AuSn2Sb (11-20) surface [No. 166], film thickness 8.4 Å
functional: LDA
work function: 4.5 eV

TiTaCo2 (1 1 0) surface [No. 123], film thickness 4.0 Å
functional: PBEsol
work function: 4.2 eV

V9Ir (0 1 0) surface [No. 12], film thickness 6.3 Å
functional: HSE06
work function: 5.0 eV

YSc2Al6 (10-10) surface [No. 191], film thickness 20.1 Å
functional: PBEsol
work function: 4.3 eV

SrAu2Cu (10-10) surface [No. 166], film thickness 10.2 Å
functional: r2SCAN+SOC
work function: 3.6 eV

WMoIrAg, (001)-cut slab, approximately 10 Å thick, indexed in the ordered unit cell, with Ta on the outermost Mo sites
functional: HSE06
work function: 3.7 eV

zirconium disulphide, zirconium-site vanadium in a sheet, x_V = 25%
functional: LDA
remark: doubtful
work function: 6.2 eV

MnFe2Pt (1 0 0) surface [No. 139], film thickness 3.6 Å
functional: HSE12s
remark: not the ground state
work function: 3.9 eV

Ti2AgCu3 [P3m1], (11-20) surface, 8.1 Å film
functional: r2SCAN
work function: 3.8 eV

Ta4Ir (1 1 0) surface [No. 87], film thickness 10.1 Å
functional: HLE17
work function: 4.2 eV

Sc2Pt5Zn (1 0 0) surface [No. 55], film thickness 5.6 Å
functional: r2SCAN+SOC
work function: 3.9 eV

La3Cu2Zn [P4/mmm], (110) surface, 7.7 Å film
functional: PBEsol
work function: 3.0 eV

RhZnSb (1 1 0) surface [No. 216], film thickness 17.1 Å
functional: PBEsol
work function: 4.6 eV

La2PtN2 (0 0 1) surface [No. 139], film thickness 12.6 Å
functional: r2SCAN+rVV10+SOC
work function: 2.4 eV

BaPt3 (10-10) surface [No. 166], film thickness 5.2 Å
functional: r2SCAN
work function: 3.4 eV

Li2BaCd2Ge2 (10-11) surface [No. 166], film thickness 11.7 Å
functional: HSE06
remark: doubtful: this k-mesh is coarse for a metal
work function: 3.3 eV

HgZnO2 [R-3m], (10-10) surface, 4.6 Å film
functional: PBEsol
work function: 4.8 eV

TiRh5 (1 0 0) surface [No. 65], film thickness 7.6 Å
functional: HSE06
work function: 4.7 eV

HfTaMn2 [P4/mmm], (110) surface, 4.3 Å film
functional: LDA
work function: 4.0 eV

FePt2Au [P4/mmm], (110) surface, 5.9 Å film
functional: v2-sregTM
work function: 5.2 eV

La2NiAl4Ge2 (1 0 1) surface [No. 139], film thickness 16.6 Å
functional: HSE06
work function: 3.5 eV

BaZnAl2 (11-20) surface [No. 166], film thickness 6.5 Å
functional: AM05
work function: 2.6 eV

Mg4Co (0 0 1) surface [No. 15], film thickness 11.7 Å
functional: HISS
remark: doubtful
work function: 3.4 eV

Zr2RuPd (1 1 0) surface [No. 123], film thickness 9.1 Å
functional: v2-sregTM
work function: 4.0 eV